First-principles data

Formula, Symmetry, Functional, Wavenumber of the lowest-lying optical phonon at the Brillouin zone centre (negative if imaginary) [cm⁻¹]
WMo3S8, "P-6m2, no. 187", DFT (LDA), 21.53
BSeCl, "Amm2, no. 38", rVV10, 70.91